We ran SCAN on Hf1 Se4 Sn1 (P4/mmm) and found that its near-Fermi-level density of states (DOS, window half-width ≈ 0.2 eV) is 0.556 states/eV per atom.
We ran WC+SOC on RuO2 (P42/mnm) and found that its near-Fermi-level density of states (DOS, window half-width ≈ 0.2 eV) is 0.564 states/eV per atom.
When Ge1 Pt1 (F-43m) (with the lattice vectors of SnGe) is calculated with revPBE, the near-Fermi-level density of states (DOS, window half-width ≈ 0.2 eV) is 0.634 states/eV per atom and the mean Fermi velocity ⟨v_F⟩ is 6.050 10⁵ m/s.
We ran WC on Mg (Im-3m) and found that its near-Fermi-level density of states (DOS, window half-width ≈ 0.2 eV) is 0.423 states/eV per atom.
When beta-H₂CoO₂ ((0001) in-plane biaxial strain of -1.5%) is calculated with LDA+U (remark: doubtful: the average over energy may be far from the value at the Fermi level itself, and can even change the other way), the near-Fermi-level density of states (DOS, window half-width ≈ 0.2 eV) is 0.862 states/eV per atom.
When Bi2 Pd3 Te2 (R-3m) is calculated with PBEsol, the near-Fermi-level density of states (DOS, window half-width ≈ 0.2 eV) is 0.408 states/eV per atom, the Hill shear modulus is 30.87 GPa, the modulus of elasticity (Hill average) is 82.80 GPa, the elastic stiffness coefficient c11 is 120.8 GPa, the elastic stiffness coefficient c12 is 56.07 GPa and the elastic stiffness coefficient c13 is 71.67 GPa.
When Cu1 Ge2 Ir1 (Pnnm) is calculated with r2SCAN, the near-Fermi-level density of states (DOS, window half-width ≈ 0.2 eV) is 0.332 states/eV per atom.
When Ir1 Ni3 Si4 (Pm) is calculated with r2SCAN, the near-Fermi-level density of states (DOS, window half-width ≈ 0.2 eV) is 0.252 states/eV per atom.
When NiRh2 (Immm) is calculated with PBE, the near-Fermi-level density of states (DOS, window half-width ≈ 0.2 eV) is 1.669 states/eV per atom and the mean Fermi velocity ⟨v_F⟩ is 2.758 10⁵ m/s.
We ran r2SCAN on In1 Ni1 O3 (P4mm) (with the lattice vectors of BiNiO₃) and found that its near-Fermi-level density of states (DOS, window half-width ≈ 0.2 eV) is 0.358 states/eV per atom.
When Ga1 In1 N1 Sb1 (R3m) (under uniaxial strain of -2.4% in the [0001] direction, other dimensions fixed) is calculated with r2SCAN, the near-Fermi-level density of states (DOS, window half-width ≈ 0.2 eV) is 0.163 states/eV per atom.
When Ca1 O3 Pb1 (Pm-3m) is calculated with r2SCAN (remark: doubtful), the near-Fermi-level density of states (DOS, window half-width ≈ 0.2 eV) is 0.066 states/eV per atom.